| Crystal | Case | Functional | Remark | Et − Ev (+1/-1), a-La2O3 [eV] |
|---|---|---|---|---|
| H_i near the a-La2O3/a-HfO2 interface | 0.1 Å from interface 1 in a-La2O3, bonded to 1 O for q = +1 and to 1 Hf + 2 La for q = -1 | TASK | one site in one model; the same calculation in HSE06 missed its lab check | 2.67 |